Q: What does optB86b-vdW give for orthorhombic CoPd₂Si₆ (Immm, #71) (remark: doubtful: it includes the strain energy of another functional's geometry)?
A: The formation energy is -0.28 eV/atom.

Task: estimate the DFT (PBEsol) result for stannite copper manganese tin selenide (I4̄2m, #121).
Answer: formation energy -0.26 eV/atom

Q: What does SevenNet-l3i5 (machine-learned potential) give for tetragonal SnHg₃S₄ (P4/mmm, #123) (remark: doubtful: it includes the strain energy of another functional's geometry)?
A: The formation energy is -0.08 eV/atom.

Task: estimate the DFT (PBE) result for orthorhombic LuNiC₂ (Amm2, #38).
Answer: formation energy -0.36 eV/atom

Q: What does DFT-LDA give for tetragonal ordered YSc₀.₅In₀.₅N₂ (P4mm, #99)?
A: The formation energy is -1.64 eV/atom.

Task: estimate the PET-OMat-S (machine-learned potential) result for tetragonal BeCdSi₂P₄ (I4̄, #82).
Answer: formation energy -0.26 eV/atom

Task: estimate the DFT (PBE) result for rhombohedral BaSnPCl (R3m, #160) (remark: doubtful: it includes the strain energy of another functional's geometry).
Answer: formation energy -1.17 eV/atom

Q: What does DFT (PBE) give for tetragonal BaSnTi₂O₆ (P4/mmm, #123) (remark: doubtful: it includes the strain energy of another functional's geometry)?
A: The formation energy is -2.62 eV/atom.

Task: estimate the r2SCAN meta-GGA result for tetragonal La₃FeAl₂O₉ (P4/mmm, #123) (remark: doubtful: it includes the strain energy of another functional's geometry).
Answer: formation energy -3.33 eV/atom

Q: What does PBE+rVV10L give for cubic Ta₄Co₇Ge₆ (Im3̄m, #229) (remark: doubtful: it includes the strain energy of another functional's geometry)?
A: The formation energy is -0.32 eV/atom.

Task: estimate the DFT (PBEsol) result for tetragonal IrCoSi₄ (P4/mmm, #123) (remark: doubtful: it includes the strain energy of another functional's geometry).
Answer: formation energy -0.56 eV/atom

Task: estimate the DFT (PBE) result for hexagonal TiMoN₂ (P6̄m2, #187).
Answer: formation energy -0.94 eV/atom

Task: estimate the r2SCAN+SOC result for rhombohedral PbSi₇ (R3m, #160) (remark: doubtful: it includes the strain energy of another functional's geometry).
Answer: formation energy 0.18 eV/atom

Task: estimate the PET-OMAD-S (machine-learned potential) result for trigonal Au₃SbBi₂ (P3m1, #156).
Answer: formation energy 0.25 eV/atom

Task: estimate the DFT (PBE) result for rhombohedral DyFe₁₂C₆ (R3̄m, #166).
Answer: formation energy 0.01 eV/atom

Task: estimate the PET-OMat-S (machine-learned potential) result for tetragonal TiNbN₂ (I4₁/amd, #141).
Answer: formation energy -1.35 eV/atom

Task: estimate the PET-OMAD-S (machine-learned potential) result for monoclinic Hf₅Pt₃Si₈ (Pm, #6).
Answer: formation energy -0.70 eV/atom

Task: estimate the DFT (PBEsol) result for cubic Mn₂RhCo (Fm3̄m, #225).
Answer: formation energy 0.00 eV/atom

Task: estimate the DFT (PBE) result for orthorhombic MoCoP (Pnma, #62).
Answer: formation energy -0.63 eV/atom

Task: estimate the r2SCAN+rVV10 result for tetragonal ordered CaZr₀.₅Ti₀.₅O₃ (P4/mmm, #123).
Answer: formation energy -3.43 eV/atom

Task: estimate the vdW-DF-C09 result for cubic Ba₂RuTaO₆ (Fm3̄m, #225).
Answer: formation energy -2.95 eV/atom

Task: estimate the r2SCAN meta-GGA result for monoclinic AuAg₃Sn₄ (C2/m, #12) (remark: doubtful: it includes the strain energy of another functional's geometry).
Answer: formation energy 0.03 eV/atom

Q: What does DFT (PBE) give for Hf2VWSi4 (Pmmm)?
A: The formation energy is -0.20 eV/atom.

Task: estimate the SCAN result for K3Sr (Pm-3m).
Answer: formation energy 0.11 eV/atom

Q: What does PET-OMat-S (machine-learned potential) give for monoclinic ordered PdNiGe₀.₅Si₁.₅ (Pm, #6)?
A: The formation energy is -0.44 eV/atom.

Task: estimate the PET-OMAD-S (machine-learned potential) result for rhombohedral Zr₂Si₄C₅ (R3̄m, #166) (remark: doubtful: it includes the strain energy of another functional's geometry).
Answer: formation energy -0.24 eV/atom

Q: What does DFT (PBEsol) give for tetragonal Y₂ScAlO₆ (P4/mmm, #123)?
A: The formation energy is -3.23 eV/atom.

Q: What does SevenNet-0 (machine-learned potential) give for orthorhombic ordered Zr₀.₇₅Ti₀.₂₅S₂ (Pmm2, #25) (remark: doubtful: it relaxed to a cell whose proportions differ from the given one's by over 8%)?
A: The formation energy is -1.36 eV/atom.

Task: estimate the r2SCAN meta-GGA result for rhombohedral ordered Zr₀.₂Ti₀.₈N (R3̄m, #166).
Answer: formation energy -1.91 eV/atom

Task: estimate the r2SCAN meta-GGA result for tetragonal ordered In₀.₅Ga₀.₅Te (P4/mmm, #123).
Answer: formation energy -0.29 eV/atom

Task: estimate the r2SCAN meta-GGA result for tetragonal Bi₂IrAlO₆ (P4/mmm, #123).
Answer: formation energy -1.36 eV/atom

Q: What does DFT (PBEsol) give for hexagonal Fe₆GaSn (P6̄m2, #187) (moments aligned ferromagnetically)?
A: The formation energy is -0.05 eV/atom.